Calculated properties

[r²SCANh] PtTl2F6 (P-3m1, No. 164), +3% axial strain along [1-100] at fixed cross-section: reflectance at 589 nm = 9.666 %, index of refraction n for 589 nm light = 1.902, optical constant k at λ = 589 nm = 0.000, index of refraction n for 193 nm light = 2.482, optical constant k at λ = 193 nm = 0.308
[r²SCAN] Heusler MnCo2Ge, (001) biaxial strain, ε_∥ = +1.6%, ε_⊥ = 0: reflectance at 589 nm = 43.36 %, index of refraction n for 589 nm light = 4.333, optical constant k at λ = 589 nm = 1.470, index of refraction n for 193 nm light = 2.064, optical constant k at λ = 193 nm = 1.785
[PBEsol] Sr2Ir (Fm-3m): reflectance at 589 nm = 35.81 %, index of refraction n for 589 nm light = 2.268, optical constant k at λ = 589 nm = 1.858, index of refraction n for 193 nm light = 1.222, optical constant k at λ = 193 nm = 1.932
[PBEsol] Ba2Sc2Sn2O (I4/mmm, No. 139), lattice parameters set to Ba2Y2Sn2O values: reflectance at 589 nm = 41.59 %, index of refraction n for 589 nm light = 2.817, optical constant k at λ = 589 nm = 2.173, index of refraction n for 193 nm light = 1.053, optical constant k at λ = 193 nm = 1.332
[PBEsol] Ti3Fe4Ga (P4/mmm), +1.5% biaxial strain in the (001) plane: reflectance at 589 nm = 59.84 %, index of refraction n for 589 nm light = 4.566, optical constant k at λ = 589 nm = 3.807, index of refraction n for 193 nm light = 1.072, optical constant k at λ = 193 nm = 2.257
[WC] YCoIn5 (P4/mmm, No. 123), +2.4% strain applied along the [001] axis: reflectance at 589 nm = 67.48 %, index of refraction n for 589 nm light = 3.443, optical constant k at λ = 589 nm = 4.755, index of refraction n for 193 nm light = 0.651, optical constant k at λ = 193 nm = 2.212
[OFR2] CrB-type niobium monoboride, +2.25% (001) biaxial strain: reflectance at 589 nm = 51.36 %, index of refraction n for 589 nm light = 3.213, optical constant k at λ = 589 nm = 2.945, index of refraction n for 193 nm light = 1.867, optical constant k at λ = 193 nm = 2.366
[mBJ] Sb2Te3 (antimony(III) telluride) (R-3c, No. 167): reflectance at 589 nm = 65.97 %, index of refraction n for 589 nm light = 4.196, optical constant k at λ = 589 nm = 4.725, index of refraction n for 193 nm light = 1.068, optical constant k at λ = 193 nm = 1.499 [experimental value: Sb2Te3 (trigonal, R-3m): refractive index 9]
[PBEsol] TaNi6Cd (P4/mmm, No. 123), (001) biaxial strain, ε_∥ = -3%, ε_⊥ = 0: reflectance at 589 nm = 66.37 %, index of refraction n for 589 nm light = 2.704, optical constant k at λ = 589 nm = 4.294, index of refraction n for 193 nm light = 1.237, optical constant k at λ = 193 nm = 2.102
[r²SCAN] Fe6CoMn2Ni3 (P4mm) (remark: doubtful): reflectance at 589 nm = 63.16 %, index of refraction n for 589 nm light = 3.039, optical constant k at λ = 589 nm = 4.085, index of refraction n for 193 nm light = 1.015, optical constant k at λ = 193 nm = 2.007
[PBEsol] SbTeSe3 (P21/m, No. 11), external pressure of 6 GPa: reflectance at 589 nm = 62.95 %, index of refraction n for 589 nm light = 4.422, optical constant k at λ = 589 nm = 4.283, index of refraction n for 193 nm light = 1.115, optical constant k at λ = 193 nm = 1.893
[PBEsol] Mo2IrCo5 (Amm2, No. 38), +1.5% shear deformation between [010] and [100]: reflectance at 589 nm = 65.94 %, index of refraction n for 589 nm light = 4.652, optical constant k at λ = 589 nm = 4.763, index of refraction n for 193 nm light = 1.017, optical constant k at λ = 193 nm = 2.090
[r²SCAN] InLaPd2 (R-3m, No. 166): reflectance at 589 nm = 47.01 %, index of refraction n for 589 nm light = 2.149, optical constant k at λ = 589 nm = 2.511, index of refraction n for 193 nm light = 1.259, optical constant k at λ = 193 nm = 1.747
[PBEsol] Nb6CoPt (Pm-3, No. 200): reflectance at 589 nm = 67.13 %, index of refraction n for 589 nm light = 3.269, optical constant k at λ = 589 nm = 4.643, index of refraction n for 193 nm light = 1.445, optical constant k at λ = 193 nm = 2.779
[rMGGAC] KRuS3 (R-3m, No. 166) (remark: doubtful: the cells may differ in a second way, such as a distortion that only some of them made, so their differences needn't come from the stated change): reflectance at 589 nm = 32.48 %, index of refraction n for 589 nm light = 2.373, optical constant k at λ = 589 nm = 1.637, index of refraction n for 193 nm light = 2.186, optical constant k at λ = 193 nm = 1.101
[PBEsol] ZrSi2 (Cmcm), +1.5% uniaxial strain along [100]: reflectance at 589 nm = 54.15 %, index of refraction n for 589 nm light = 4.420, optical constant k at λ = 589 nm = 3.030, index of refraction n for 193 nm light = 1.495, optical constant k at λ = 193 nm = 3.036 [experimental value: unstrained ZrSi2 (Cmcm): refractive index 3.544]